Simulation summary

According to harmonic transition-state theory on optB88-vdW//rev-vdW-DF2, the reaction Cu(hfac)(vtms)* → Cu(hfac)* + vtms* on Al/Cu-terminated θ-CuAl2(101) (hfac: hexafluoroacetylacetonate, vtms: vinyltrimethylsilane, SiC5H12) (remark: the same calculation in rev-vdW-DF2 missed its lab check on barriers) has a log10 of the forward rate constant in s⁻¹ (200 °C) of 10.5, a log10 of the forward rate constant in s⁻¹ (300 °C) of 10.9, a log10 of the forward rate constant in s⁻¹ (400 °C) of 11.3, a log10 of the backward rate constant in s⁻¹ (300 °C, per site at unit coverages) of 4.9 and a log10 of the reaction probability per collision from the gas (300 °C) of 0.0.

According to r²SCAN+rVV10, rock salt AlN with As on 8.33% of the anion sites (stress-free, Al48N44As4 cell) (remark: not checked against measurements) has a lattice constant a of 4.211 Å.

According to r²SCAN+rVV10, a surface Ta atom (bonded to H and 10 Ta, and to C of the adsorbate; 0.1 Å above the adsorbate-free surface's top heavy atom; one of 5 alike) beside reacted AlMe3 (split into C2H5Al (on Ta), H (on Ta) and CH3 (on Ta)) on bare Ta(110) (coverage 0.81 per nm²) (remark: other products may be lower) has a bond length Ta-H of 2.29 Å, a shortest bond length Ta-Ta of 2.79 Å, a longest bond length Ta-Ta of 3.34 Å and a bond length Ta-C (to the adsorbate) of 2.45 Å.

According to DD-r²SCAN, a nearest-neighbor Li_Zn–Li_Zn pair in monoclinic InGaZnO4 in P2/m (with its cations ordered, net spin 1 μB at charge -1 and 0 μB at charge -2) (remark: the pair isn't bound at some charges; such barriers missed their lab check, and real ones can be far lower) has a classical capture barrier from the configuration-coordinate curves (electron capture at charge -1) of 0.05 eV.